Computed values

Cd1 Ge1 Mg1 O6 Sn1 (space group R3, #146), +3% (0001) biaxial strain, out-of-plane dimension fixed / GLLB-SC / directionally averaged hole effective mass (harmonic mean): 2.183 m_0